Computed values

formula, system, method, remark, Be 1s XPS chemical shift relative to the defect-free host [eV]
wurtzite beryllium oxide, "oxygen–beryllium divacancy (V(O)–V(Be)), charge 0, atom: Be with 3 O at 1.54 to 1.56 Å, 2.0 Å from the defect", HSE06 ΔSCF on r2SCAN geometries, "such values missed their lab check, which had only other elements", 0.94